Simulation summary

* gaseous LaH, name: lanthanum monohydride: ωB97X-D3(BJ) zero-point energy 0.088 eV, harmonic wavenumber 1419 cm-1
* gaseous MoClI, name: chloroiodomolybdenum: ωB97X-D3(BJ) zero-point energy 0.044 eV
* gaseous Be(OH), name: hydroxoberyllium: ωB97X-D3(BJ) zero-point energy 0.351 eV
* gaseous IF4⁺, singlet, cation of: iodine tetrafluoride: ωB97X-D3(BJ) zero-point energy 0.270 eV, lowest harmonic wavenumber 129 cm-1, highest harmonic wavenumber 778 cm-1
* gaseous SnCl3(OH)⁻, doublet, anion of: trichloro(hydroxo)tin: ωB97X-D3(BJ) zero-point energy 0.439 eV, lowest harmonic wavenumber 50 cm-1, highest harmonic wavenumber 3870 cm-1
* gaseous Al(SiH3), name: (silyl)aluminium: ωB97X-D3(BJ) zero-point energy 0.633 eV, lowest harmonic wavenumber 276 cm-1, highest harmonic wavenumber 2183 cm-1
* gaseous Zr(CH2Ph)Cl3⁻, doublet, rearranged, anion of: (benzyl)trichlorozirconium: ωB97X-D3(BJ) zero-point energy 3.258 eV
* gaseous GeCl2(OiPr), name: dichloro(isopropoxo)germanium: ωB97X-D3(BJ) zero-point energy 2.765 eV